Calculated properties

Cu$_{Co}$ (site 1 of 5) in Ru$_4$IrCo$_5$ in #156 (20% Cu-doped) was studied in DFT-r2SCAN, where its N(E) within ~0.4 eV of E$_F$ equals 0.851 states/eV per atom, its spin polarization near the Fermi level equals -29.42 %, its total magnetization of the cell equals 7.124 μB and its largest single-site spin moment (m$_{max}$) equals 1.902 μB. Within DFT (LDA), InSe in #59 is found to have a N(E) within ~0.4 eV of E$_F$ of 0.187 states/eV per atom. Ti2MoAl in P4/mmm was studied in DFT-PBEsol, where its N(E) within ~0.4 eV of E$_F$ equals 0.710 states/eV per atom. P$_{Te}$ in Co$_2$PtTe$_4$ in #141 (1 in every 16 substituted) was studied in DFT-r2SCAN, where its N(E) within ~0.4 eV of E$_F$ equals 0.455 states/eV per atom. Within DFT-PBEsol, Hf$_{Mg}^{0}$ in MgSc$_2$Hf in #123 (48-atom supercell) is found to have a N(E) within ~0.4 eV of E$_F$ of 1.149 states/eV per atom. Within rev-vdW-DF2, a neutral La vacancy in LaNiAl4Ge2 in R-3m (32-atom cell) is found to have a N(E) within ~0.4 eV of E$_F$ of 0.347 states/eV per atom. Within DFT-r2SCAN, ordered Zr$_{0.75}$Ti$_{0.25}$Rh in #123 (remark: doubtful: the k-mesh, or the interpolation on it, may be too coarse) is found to have a N(E) within ~0.4 eV of E$_F$ of 0.995 states/eV per atom. Within r2SCAN+SOC, Pb$_{Ga}$ (9-fold site) in SrPt$_6$Ga$_4$ in #187 (1 in every 12 substituted) is found to have a N(E) within ~0.4 eV of E$_F$ of 0.369 states/eV per atom.